First-principles data

Formula & Symmetry & Functional & Energy of formation [eV/atom] & observed \\
\hline
monoclinic BiLi$_{4}$O$_{6}$Tl & P2/c & r2SCAN & -1.51 & - \\
trigonal Ge$_{2}$Sn & P$\bar{3}$m1 & r2SCAN & 0.06 & - \\
rhombohedral N$_{6}$Si$_{2}$Ti$_{3}$ & R$\bar{3}$m & r2SCAN & -1.54 & - \\
orthorhombic ClF$_{35}$HP$_{7}$ & Amm2 & r²SCAN+rVV10 & -2.72 & - \\
tetragonal BaIr$_{2}$Mg$_{2}$ & P4/nmm & r²SCAN+rVV10 & -0.23 & - \\
tetragonal AlFe$_{2}$W$_{8}$ & P4/nmm & r2SCAN & 0.00 & - \\
Sc4SeS4 & C2221 & r2SCAN & -2.10 & - \\
tetragonal CuGe$_{3}$HfSeTa & P4/nmm & r2SCAN & -0.54 & - \\
cubic Ni$_{6}$Pr$_{12}$Tl & Im$\bar{3}$ & r2SCAN & -0.25 & - \\
rhombohedral BiSbSc$_{2}$ & R$\bar{3}$m & r²SCAN+rVV10 & -0.99 & - \\
orthorhombic In$_{3}$Pd$_{4}$Ti & Pmmn & r2SCAN & -0.58 & - \\
FeV2O4 & Fd-3m & r2SCAN & -2.31 & - \\
Sr3Fe2O6 & R-3c & r²SCAN+U & -2.49 & Sr3Fe2O6 (I4/mmm): formation enthalpy -684.6 kcal/mol, or -2.699 eV/atom (298 K) \\
tetragonal IrTa$_{2}$W$_{17}$ & P4/nmm & r2SCAN & -0.06 & - \\
Y7BiCu16O32 & P2 & HSE06 & -1.60 & - \\
rhombohedral As$_{5}$Au$_{2}$CsGe$_{2}$La$_{8}$Te$_{2}$ & R3m & r²SCAN+rVV10 & -1.55 & - \\
trigonal gallia & P$\bar{3}$m1 & r²SCAN+rVV10 & -1.98 & Ga2O3 (β, monoclinic, C2/m): formation enthalpy -1089.1 kJ/mol \\
rhombohedral tristrontium tungstate & R$\bar{3}$ & r2SCAN & -2.98 & - \\
Ti9CuC6Sb2 & C2/m & PBEsol & -0.81 & - \\
K2Ba2O3 & R-3m & r²SCAN+rVV10 & -2.10 & - \\
orthorhombic AlF$_{6}$In$_{3}$ & Immm & HSEsol & -2.45 & - \\
tetragonal MgPt$_{8}$ & I4/mmm & r2SCAN & -0.29 & - \\
MgGe2TeSe2 & P-3m1 & r²SCAN+rVV10 & -0.49 & - \\
tetragonal S$_{4}$Se$_{3}$Ta$_{17}$ & P4/nmm & r²SCAN+rVV10 & -0.55 & - \\